{"formula": "wurtzite AlN", "sg": "P63mc", "case": "O on N's site next to Ti on Al's site, charge +1, spin 1/2, about Cs symmetry, nucleus: Al with 4 N at 1.87 to 1.90 Å, 3.16 Å from the atom with the most spin, mean of 2 alike", "xc": "r²SCAN on HSE06 geometries", "remark": "the isotropic part lacks core polarization", "isotropic ²⁷Al hyperfine coupling a [MHz]": 13.0, "axial ²⁷Al hyperfine coupling b (A∥ = a + 2b) [MHz]": 1.03}